Calculations on a sheet of W2Se3Te (space group C2/m) (2 layers) with HSE06@PBE yield a CBM depth below vacuum of 3.62 eV. With HSE06 hybrid DFT, we obtain for the rh-In2O3(0001) surface (slab thickness = 7.3 Å) a CBM depth below vacuum of 4.68 eV. Measurements on In2O3 (Ia-3) find an electron affinity of 4.5 eV. Calculations on the ordered Ga0.75Al0.25N(11-20) surface (space group P3m1) (slab thickness = 4.8 Å) with HSE06@PBE yield a CBM depth below vacuum of 3.84 eV. With PW91, we obtain for Fe substituting for Mo in a sheet of MoS2 (25% Fe) a CBM depth below vacuum of 5.02 eV. Calculations on a (110) film of AlP (about 10 Å thick, with As for the outermost P) with DFT (PBE) yield a CBM depth below vacuum of 4.53 eV. With r2SCAN meta-GGA, we obtain for the (001) surface of HfGeO4 (space group I41/a) (8.0 Å film) a CBM depth below vacuum of 3.47 eV. Calculations on the diamond cubic Si(001) surface (space group Fd-3m) (H-passivated thin film, t = 9.5 Å) with HSE06 hybrid DFT yield a CBM depth below vacuum of 3.54 eV. Calculations on the ordered GaP0.2As0.8(11-20) surface (space group R3m) (slab thickness = 6.0 Å) with DFT-LDA yield a CBM depth below vacuum of 4.90 eV. Calculations on the zincblende ZnTe(110) surface (slab thickness = 8.7 Å) with PBE+D3 yield a CBM depth below vacuum of 3.35 eV. Experiment gives ZnTe (cubic, F-43m) an electron affinity of 3.5 eV. Calculations on a sheet of SrFI (space group P4/nmm) (1 layer thick) with HSE06 hybrid DFT yield a CBM depth below vacuum of 1.75 eV. Calculations on the ordered Cd0.5Zn0.5Te(11-20) surface (space group P3m1) (slab thickness = 8.8 Å) with r2SCAN meta-GGA yield a CBM depth below vacuum of 3.41 eV. Calculations on the RbKGeF6(11-20) surface (space group P3m1) (slab thickness = 5.9 Å) with HSE06@PBE yield a CBM depth below vacuum of 1.71 eV. With MS2, we obtain for a (110) film of CuCl (approximately 9 Å thick, with I on the outermost Cl sites) a CBM depth below vacuum of 3.69 eV. With DFT (PBE), we obtain for the (100) surface of In5P2As2Sb (space group Imm2) (6.6 Å film) a CBM depth below vacuum of 4.38 eV. Calculations on the Te2As2S(010) surface (space group C2/m) (slab thickness = 7.7 Å) with DFT (PBE) yield a CBM depth below vacuum of 4.32 eV. Calculations on the InCu3O2(0001) surface (space group R-3m) (slab thickness = 6.5 Å) with DFT (PBEsol) yield a CBM depth below vacuum of 3.97 eV. With LAK, we obtain for the (11-20) surface of SnSi3 (space group P3m1) (6.0 Å film, hydrogen-capped) a CBM depth below vacuum of 2.75 eV. Calculations on a sheet of WSSe (space group Cm) (2-layer stack) with DFT-LDA (remark: doubtful) yield a CBM depth below vacuum of 4.28 eV. With PBE+D3(BJ), we obtain for a sheet of Mo2SeS3 (space group Cm) (2 layers) (remark: doubtful) a CBM depth below vacuum of 4.17 eV. Calculations on a sheet of ordered AlTe0.5Se0.5 with DFT-LDA (remark: doubtful) yield a CBM depth below vacuum of 3.97 eV. Calculations on the (11-20) surface of GaAlNP (space group P3m1) (5.3 Å film) with DFT (PBE) yield a CBM depth below vacuum of 4.33 eV. Calculations on the BaHfN2(11-20) surface (space group R3m) (slab thickness = 9.1 Å) with r²SCAN+rVV10 yield a CBM depth below vacuum of 2.36 eV. With HSE06@PBE, we obtain for the B4 MgSe(11-20) surface (slab thickness = 4.2 Å) a CBM depth below vacuum of 3.00 eV. Calculations on a sheet of ordered Sn0.4Ge0.6S1.4Se0.6 with HSE03 (remark: doubtful) yield a CBM depth below vacuum of 5.43 eV.